Within transition-state theory on ωB97M-V//r2SCAN+rVV10, the reaction O-H* + Hf(OtBu)4 → O-Hf(OtBu)3* + tBuOH (Hf(OtBu)4 = tetrakis(tert-butoxo)hafnium) at a full inhibitor layer of (dimethylamino)trimethylsilane (bound by SiMe3(NMe2) + H* → SiC3H9* + C2H7N; 2.5 per nm²), less one molecule per cell, on amorphous HfO2 with 6.7 OH per nm² (1.19 nm² cell, gas at 10 Pa) (remark: not checked against measurements; crowded by its periodic images; one patch of a glass that a learned potential made; with estimated vibrations) is found to have a log10 of the net turnover frequency in s⁻¹ at 150 °C, neglecting competing reactions of -8.5, a log10 of the net turnover frequency in s⁻¹ at 250 °C, neglecting competing reactions of -8.2 and a log10 of the net turnover frequency in s⁻¹ at 350 °C, neglecting competing reactions of -8.0. Within transition-state theory on r2SCAN+rVV10, the reaction Mo(CO)6 → Mo(CO)5* + CO* at a full inhibitor layer of trichloro(propyl)silane (bound by Si(nPr)Cl3 → SiC3H7* + 3 Cl*; 1.3 per nm²) on bare W(110) slab (supercell area 1.48 nm², p_gas = 10 Pa) (remark: not checked against measurements; an unconfirmed saddle; the inhibitors move aside, over an unknown barrier; the product can fall back, so it assumes a further step that takes 1 s; with estimated vibrations) is found to have a log10 of the net turnover frequency in s⁻¹ at 150 °C, neglecting competing reactions of 2.3, a log10 of the net turnover frequency in s⁻¹ at 250 °C, neglecting competing reactions of 1.9 and a log10 of the net turnover frequency in s⁻¹ at 350 °C, neglecting competing reactions of 1.6. The reaction Mo(CO)6 → MoC6O6(NH2)* (in which the surface's Si-N bond parts, with what it took from the surface in brackets) at a full inhibitor layer of butanoic acid (bound by nPrCOOH + NH2* → C4H7O2* + NH3; 4.3 per nm²) on amorphous Si3N4 surface with 4.3 NH2 nm⁻² and 4.3 NH nm⁻² (supercell area 1.16 nm², p_gas = 10 Pa) was studied in transition-state theory on ωB97M-V//r2SCAN+rVV10 (remark: not checked against measurements; an unconfirmed saddle; its edge-sharing tetrahedra may be unusually reactive; one patch of a glass that a learned potential made; the product can fall back, so it assumes a further step that takes 1 s; the slab has a lower form; with estimated vibrations), where its log10 of the net turnover frequency in s⁻¹ at 150 °C, neglecting competing reactions equals -24.4, its log10 of the net turnover frequency in s⁻¹ at 250 °C, neglecting competing reactions equals -20.8 and its log10 of the net turnover frequency in s⁻¹ at 350 °C, neglecting competing reactions equals -19.5. The reaction C5H14NSi* + H2O → SiMe3(NMe2) + OH* at a full inhibitor layer of (dimethylamino)trimethylsilane (bound by SiMe3(NMe2) → SiC5H14N* + ½ H2; 2.0 per nm²) on bare Mo(110) slab (supercell area 1.54 nm², p_gas = 10 Pa) was studied in transition-state theory on rev-vdW-DF2//r2SCAN+rVV10 (remark: r2SCAN+rVV10 missed its lab check on layers' densities and losses; includes a rearrangement of the surface; the loss may only thin the layer), where its log10 of the net turnover frequency in s⁻¹ at 150 °C, neglecting competing reactions equals -0.6, its log10 of the net turnover frequency in s⁻¹ at 250 °C, neglecting competing reactions equals -0.2, its log10 of the net turnover frequency in s⁻¹ at 350 °C, neglecting competing reactions equals 0.1 and its log10 of the net turnover frequency in s⁻¹ at 450 °C, neglecting competing reactions equals 0.3.